DFT results

DFT (PBEsol) gives the (110) surface of RuH (Fm-3m) (11.2 Å film) a surface energy per unit area of 2.66 J/m^2.

r²SCAN+D3(BJ) gives Al₅InSe₅S (Cm) a ΔE_f of -0.82 eV atom⁻¹.

DFT (PBEsol) predicts that O_B in Mn₅B₂Ge (Fmmm) (1-in-8 replacement) has an electronic density of states near the Fermi level (within about 0.4 eV) of 0.929 states/eV per atom, a near-E_F spin polarization of 19.49 %, a total spin magnetic moment of the cell of 30.28 Bohr magnetons and a largest single-site spin moment (m_max) of 2.058 Bohr magnetons.

DFT (r2SCAN) predicts that the (110) surface of Y3ScAl4 (P4/mmm) (12.4 Å film) has a workfunction of 3.54 eV.

DFT (r2SCAN) gives the (100) face of Sr₄Ba₅ (I4/mmm) (7.2 Å thin film) an electronic density of states near the Fermi level (within about 0.2 eV) of 1.576 states/eV per atom.

DFT (r2SCAN) gives the (112̄0) face of BiCoRbCl₆ (P312) (6.7 Å thin film) a surface energy per unit area of 0.07 J/m^2.

hybrid DFT (HSE06) gives GaMg₂Ca₃ (Cmmm) a calculated VBM–CBM gap of 0.00 eV.

hybrid DFT (HSE06) gives the (0001) face of Au₃Pd₃Sc (R3̄) (9.3 Å thin film) a workfunction of 4.75 eV.